the first transition state in the aqueous cleavage of the Si-O bond of Si(OSiH3)2(OH)-OH (a cluster model of SiO2) by H3PO4 (3 further explicit waters, etchant at 1 mol/L, associative path; at this point: Si-O forms) was studied in B3LYP-D4/C-PCM, where its Si-O distance (bond to the leaving group) equals 1.673 Å, its magnitude of the imaginary frequency equals 106 cm-1, its Si-O distance (forming bond) equals 2.254 Å and its angle between the forming bond and the bond to the leaving group equals 80 degrees.
Within B3LYP-D4/C-PCM, the intermediate in the aqueous cleavage of the Si-O bond of Si(OSiH3)2F-OSiH3 (a cluster model of SiO2) by water (helped by HF) (3 further explicit waters, etchant at 1 mol/L, associative path; at this point: adduct) is found to have a Si-O distance (bond to the leaving group) of 1.671 Å.
Within ωB97X-D3(BJ), the transition state of the gas-phase ligand exchange Pt(acac)2 + Si2H6 → PtH(acac) + CH3C(O)CHC(CH3)OSiH2SiH3 (singlet path, step 1 of 2; acac: acetylacetonate) is found to have a Si-O distance (bond that the reaction forms) of 3.16 Å and a Si-O Mayer bond order (bond that the reaction forms) of 0.00.
the second transition state in the aqueous cleavage of the Si-O bond of SiF3-OSiH3 (a cluster model of SiO2) by water (helped by H2PO4⁻) (3 further explicit waters, etchant at 1 mol/L, associative path; at this point: 2 H transfers) was studied in B3LYP-D4/C-PCM, where its Si-O distance (bond to the leaving group) equals 1.647 Å and its magnitude of the imaginary frequency equals 456 cm-1.
the first transition state in the aqueous cleavage of the Si-O bond of Si(OSiH3)F2-OSiH3 (a cluster model of SiO2) by water (helped by H2PO4⁻) (3 further explicit waters, etchant at 1 mol/L, associative path; at this point: Si-O forms) was studied in B3LYP-D4/C-PCM, where its Si-O distance (bond to the leaving group) equals 1.628 Å, its magnitude of the imaginary frequency equals 158 cm-1, its Si-O distance (forming bond) equals 2.346 Å and its angle between the forming bond and the bond to the leaving group equals 82 degrees.
Within B3LYP-D4/C-PCM, the first transition state (TS1) for aqueous Si-O scission in the SiO2 model cluster Si(OH)F2-OSi(OH)3 by HF in the presence of H3O⁺ (3 further explicit waters, etchant at 1 mol/L, its parts already together, associative path; at this point: Si-F forms) is found to have a Si-O distance (bond to the leaving group) of 1.617 Å, a magnitude of the imaginary frequency of 187 cm-1, a Si-F distance (forming bond) of 2.231 Å and an angle between the forming bond and the bond to the leaving group of 83 degrees.
the first transition state in the aqueous cleavage of the Si-O bond of SiF3-OSi(OH)3 (a cluster model of SiO2) by F⁻ with NH4⁺ (3 further explicit waters, etchant at 1 mol/L, its parts already together, associative path; at this point: Si-F forms) was studied in B3LYP-D4/C-PCM, where its Si-O distance (bond to the leaving group) equals 1.583 Å, its magnitude of the imaginary frequency equals 77 cm-1, its Si-F distance (forming bond) equals 2.561 Å and its angle between the forming bond and the bond to the leaving group equals 80 degrees.
Within ωB97X-D3(BJ), an intermediate of the gas-phase ligand exchange Ir(acac)(CO)2 + SiCl4 → IrCl(CO)2 + SiCl3OC(CH3)(CHC(CH3)(O)) (singlet, with both the old and the new bonds; acac: acetylacetonate) is found to have a Si-O distance (bond that the reaction forms) of 1.78 Å and a Si-O Mayer bond order (bond that the reaction forms) of 1.32.
Within B3LYP-D4/C-PCM, the fourth transition state in the aqueous cleavage of the Si-O bond of Si(NH2)3-OSiH3 (a cluster model of silicon oxynitride) by HF with H3O⁺ (3 further explicit waters, etchant at 1 mol/L, its parts already together, associative path; at this point: H transfer) is found to have a Si-O distance (bond to the leaving group) of 1.727 Å and a magnitude of the imaginary frequency of 436 cm-1.
Within B3LYP-D4/C-PCM, the third intermediate in the aqueous cleavage of the Si-O bond of SiF3-OSiH3 (a cluster model of SiO2) by water (helped by H2SO4) (3 further explicit waters, etchant at 1 mol/L, its parts already together, associative path; at this point: adduct) is found to have a Si-O distance (bond to the leaving group) of 1.879 Å.
Within B3LYP-D4/C-PCM, the intermediate in the aqueous cleavage of the Si-O bond of Si(OSiH3)(OH)2-OSiH3 (a cluster model of SiO2) by NH2OH (by its O) (3 further explicit waters, etchant at 1 mol/L, associative path; at this point: adduct) is found to have a Si-O distance (bond to the leaving group) of 1.722 Å.
the intermediate formed during Si–O scission of Si(OSiH3)(OH)2-OSiH3 (SiO2 model cluster) by OH⁻ in water (3 further explicit waters, etchant at 1 mol/L, associative path; at this point: adduct) was studied in B3LYP-D4/C-PCM, where its Si-O distance (bond to the leaving group) equals 1.793 Å.